First-principles data

beta-silicon nitride, N antisite on the Si site, C1-symmetric defect with net charge 0 by r²SCAN (remark: further local modes may be missing) => ⟨d(N–N)⟩ over 3 N neighbors of the defect N 1.454 angstrom, net spin magnetic moment 1 Bohr magnetons